Simulation summary

InMe2Cl adsorbed on hydroxylated α-Al2O3(0001), with 15.3 bridging OH per nm², coverage 0.73 per nm², intact | r²SCAN+rVV10 | shortest adsorbate–surface In–O distance 2.24 Å | minimum H-bond length, surface O-H···Cl (H···acceptor distance) 2.19 Å | largest change in In-Cl bond length on adsorption 0.174 Å | largest change in In-C bond length on adsorption 0.028 Å
InMe3 adsorbed on hydroxylated rutile SnO2(110), with 4.7 terminal OH and 4.7 bridging OH per nm², coverage 0.78 per nm², intact | r²SCAN+rVV10 (remark: at best metastable, as a reacted form is lower in r2SCAN+rVV10) | shortest adsorbate–surface In–O distance 2.37 Å | largest change in In-C bond length on adsorption 0.025 Å
(3-dimethylaminopropyl)dimethylindium adsorbed on hydroxylated wurtzite ZnO(10-10), with 3.0 terminal OH, 3.0 bridging OH and 3.0 H2O per nm², coverage 0.75 per nm², intact | r²SCAN+rVV10 | shortest adsorbate–surface In–O distance 2.55 Å | largest change in In-N bond length on adsorption 0.103 Å | largest change in In-C bond length on adsorption 0.027 Å
InEt3 adsorbed on hydroxylated β-Ga2O3(010), with 5.8 terminal OH and 5.8 bridging OH per nm², coverage 0.73 per nm², intact | r²SCAN+rVV10 | shortest adsorbate–surface In–O distance 2.35 Å | largest change in In-C bond length on adsorption 0.037 Å